{"compound": "gaseous W(CO)5(thf)", "system": "name: pentacarbonyl(tetrahydrofuran)tungsten", "method": "ωB97X-D3(BJ)", "min. W-C distance (centre to ligand) [angstrom]": 1.973, "longest W–C distance from the central atom to a ligand [angstrom]": 2.057, "tungsten–oxygen distance (centre to ligand) [angstrom]": 2.276, "minimum bond angle θ(C–W–C) [deg]": 88, "max. bond angle C-W-C [deg]": 178, "smallest ∠(C–W–O) [deg]": 91}